[RPBE at r2SCAN's lattice] zinc-blende SiGe (F-43m, cubic), carbon substituting for silicon complexed with a silicon vacancy defect (CSi–VSi), an ordered alloy, charge -1, Cs symmetry, local vibrational mode: the 3rd highest of 3 (remark: the ground state's spin is unsure; the cell may be too small): harmonic vibrational frequency (64-site supercell, single k-point) = 498 1/cm
[r2SCAN meta-GGA] cubic InP (F-43m, cubic), beryllium substituting for indium complexed with oxygen substituting for phosphorus (BeIn–OP), charge 0, C3v symmetry, local vibrational mode: the highest of 8, 2-fold degenerate: harmonic vibrational wavenumber = 557 1/cm, harmonic vibrational frequency (64-site supercell, single k-point) = 554 1/cm
[DFT (PBEsol)] α-cristobalite SiO2(101) with 4.9 single silanols per nm², band of the bend of OH bonded to Si (the lower in wavenumber of 2 such; one mode per cell) at the reacting site after the step O-HfI3* + H2S → O-HfI2(SH)* + HI (earlier: HfI4 binds at O-H and loses I as HI), 1.6 nm² cell (remark: such values missed their lab check in r2SCAN+rVV10; the product may have lower forms): ω_harm = 867 1/cm
[RPBE] 2H-MoS2 (P63/mmc), N on S's site next to O on S's site, 2H polytype, at the measured lattice, charge -1, C3v symmetry, local vibrational mode: the highest of 3, shared by the defect's N and O: harmonic vibrational wavenumber = 666 1/cm
[RPBE] tungstenite (WS2) (P63/mmc, hexagonal), nitrogen substituting for sulfur complexed with an interstitial hydrogen atom (N_S–H_i), 2H polytype, at the measured lattice, charge 0, C3v symmetry, local vibrational mode: the 2nd highest of 4, a bend or wag of H across its bond to N, 2-fold degenerate: harmonic vibrational wavenumber = 887 1/cm
[DFT (PBEsol)] β-Si3N4(0001) with 6.0 NH2 and 6.0 NH per nm², band of the bend of CH bonded to two C and Ru (the 5th highest in wavenumber of 7 such; one mode per cell) at the reacting site after the step Ru(chd)(CO)3 → Ru(chd)(CO)2* + CO (chd = 1,3-cyclohexadiene), 1.5 nm² cell (remark: such values missed their lab check in r2SCAN+rVV10; the product may have lower forms): ω_harm = 971 1/cm
[rev-vdW-DF2] clean Mo(110) surface, band of the bend of CH bonded to two C and Ru (mixed with the C-C stretch of CH bonded to two C and Ru; the 4th highest in wavenumber of 6 such; 2 modes per cell) at the reacting site after the step RuCp2 → Ru(C5H5)* + C5H5*, computational cell 1.1 nm² in area (remark: such values missed their lab check in r2SCAN+rVV10; the product may have lower forms): ω_harm (intensity-weighted mean) = 992 1/cm
[DFT (PBEsol)] aminated monoclinic HfO2(001) with surface densities of 3.8 bridging NH2/nm² and 3.8 bridging OH/nm², band of the bend of OH bonded to two Hf and Mo (the higher in wavenumber of 2 such; one mode per cell) at the reacting site after the step N-H* + MoO2Cl2 → N-MoO2Cl* + HCl, computational cell 1.1 nm² in area (remark: such values missed their lab check in r2SCAN+rVV10; the product may have lower forms): ω_harm = 907 1/cm
[HSE06 at r2SCAN's lattice] cubic GaSb, beryllium substituting for gallium complexed with an interstitial hydrogen atom (Be_Ga–H_i), charge 0, C3v symmetry, local vibrational mode: the highest of 4, mainly a stretch of Sb-H (remark: rough, as the stretch pulls hard on its neighbours): harmonic vibrational frequency (64-site supercell, single k-point) = 1780 1/cm
[DFT (PBEsol)] a-InGaZnO4 terminated by OH at an areal density of 6.9 nm⁻², band of the symmetric Si-H stretch of SiH2 bonded to two O (one mode per cell) at the reacting site after the step O-SiH3* + H2O → O-SiH2(OH)* + H2 (earlier: SiH3(NiPr2) binds at O-H and loses NiPr2 as HNiPr2), computational cell 1.2 nm² in area (remark: such values missed their lab check in r2SCAN+rVV10; one small patch, and a learned potential made the glass; the product may have lower forms): ω_harm = 2077 1/cm
[rev-vdW-DF2] silicon (100)-(2×1) surface with one NH2 group and one hydrogen atom per dimer and the groups lined up on one side of the row, band of the wag of NH2 bonded to Si (3 modes per cell) at the reacting site before the step N-H* + SiMe3(NMe2) → N-SiMe3* + HNMe2, computational cell 1.2 nm² in area: ω_harm (intensity-weighted mean) = 525 1/cm
[PBEsol at r2SCAN's lattice] θ-Al2O3 (C2/m, monoclinic), hafnium substituting for aluminum complexed with an interstitial hydrogen atom (Hf_Al–H_i), charge -2, Cs symmetry, local vibrational mode: the highest of 3: harmonic vibrational frequency (100-site supercell, single k-point) = 1622 1/cm
[RPBE] diamond-cubic Ge (Fd-3m), Al on Ge's site next to interstitial H, at the measured lattice, charge 0, Cs symmetry, local vibrational mode: the 3rd highest of 5 (remark: the cell may be too small): harmonic vibrational frequency (64-site supercell, single k-point) = 414 1/cm
[RPBE at r2SCAN's lattice] 3C-SiC, aluminum substituting for silicon complexed with a carbon-on-silicon antisite (AlSi–CSi), 3C polytype, charge -1, Cs symmetry, local vibrational mode: the 3rd highest of 4, in a phonon gap (remark: its lab check passed, but had no case like this): harmonic vibrational wavenumber = 693 1/cm
[r2SCAN+rVV10] clean Cu(111) surface, band of the skeletal bend at C bonded to Mo and O (mixed with the skeletal bend at Mo bonded to five C and four Cu; the 3rd highest in wavenumber of 3 such; 3 modes per cell) at the reacting site after the step Mo(CO)6 → Mo(CO)5* + CO*, computational cell 0.9 nm² in area (remark: such values missed their lab check in r2SCAN+rVV10; the product may have lower forms): ω_harm (intensity-weighted mean) = 356 1/cm
[HSE06 at r2SCAN's lattice] cubic GaAs, carbon substituting for arsenic complexed with silicon substituting for gallium (CAs–SiGa), charge 0, C3v symmetry, local vibrational mode: the highest of 4, shared by the defect's C and Si: harmonic vibrational frequency (64-site supercell, single k-point) = 664 1/cm
[DFT (PBEsol)] bare Rh(111), band of the antisymmetric C-H stretch of CH2 bonded to C and Rh (one mode per cell) at the reacting site after the step ZnEt2 → ZnEt* + Et*, 1.0 nm² cell (remark: such values missed their lab check in r2SCAN+rVV10; the product may have lower forms): ω_harm = 2998 1/cm
[r2SCAN+rVV10] clean Ta(110) surface, band of the bend of CH bonded to two C and Ru (mixed with the C-C stretch of CH bonded to two C and Ru; the 3rd highest in wavenumber of 6 such; 2 modes per cell) at the reacting site after the step RuCp2 → Ru(C5H5)* + C5H5*, computational cell 1.2 nm² in area (remark: such values missed their lab check in r2SCAN+rVV10; the product may have lower forms): ω_harm (intensity-weighted mean) = 1068 1/cm
[RPBE at r2SCAN's lattice] wurtzite BeO (P63mc), vacancy of O next to interstitial H, charge -1, Cs symmetry, local vibrational mode: the highest of 3: harmonic vibrational wavenumber = 2348 1/cm
[r2SCAN meta-GGA] hexagonal GaN, aluminum substituting for gallium complexed with interstitial nitrogen (Al_Ga–N_i), charge 0, C1 symmetry, local vibrational mode: the 2nd highest of 6, shared by the defect's Al and N: harmonic vibrational wavenumber = 808 1/cm, harmonic LVM frequency (defect nitrogen as ¹⁵N instead of ¹⁴N) = 791 1/cm, harmonic vibrational wavenumber after ¹⁴N → ¹⁵N isotopic substitution of one N atom 1.37 Å from the defect's N = 805 1/cm
[RPBE at r2SCAN's lattice] zinc-blende GaP (F-43m, cubic), cadmium substituting for gallium complexed with nitrogen substituting for phosphorus (CdGa–NP), charge -1, C3v symmetry, local vibrational mode: the 2nd highest of 2: harmonic vibrational frequency (64-site supercell, single k-point) = 443 1/cm
[r2SCAN+rVV10] clean Ru(0001) surface, band of the antisymmetric deformation of CH3 bonded to C (mixed with the umbrella of CH3 bonded to C; the 3rd highest in wavenumber of 3 such; one mode per cell) at the reacting site after the step Cu(acac)2 → Cu(acac)* + acac*, computational cell 1.0 nm² in area (remark: such values missed their lab check in r2SCAN+rVV10; the product may have lower forms): ω_harm = 1337 1/cm, harmonic wavenumber ν̃ of the deuterated analogue (D instead of H) = 980 1/cm
[r2SCAN meta-GGA] cubic Sc2O3, oxygen vacancy defect complexed with an interstitial hydrogen atom (v_O–H_i), charge +1, C1 symmetry, local vibrational mode: the highest of 3 (remark: the H fills the vacancy): harmonic vibrational wavenumber = 1151 1/cm, harmonic frequency with the defect's H replaced by D = 828 1/cm
[r2SCAN meta-GGA] cubic BN, interstitial hydrogen atom complexed with an interstitial hydrogen atom (H_i–H_i), charge 0, C3v symmetry, local vibrational mode: the 2nd highest of 3, mainly a stretch of B-H: harmonic vibrational wavenumber = 3271 1/cm, harmonic frequency with both H atoms of the defect replaced by D = 2396 1/cm, harmonic wavenumber ω for ¹⁰B labeling of a single ¹¹B site located 1.09 Å from the defect H atom = 3282 1/cm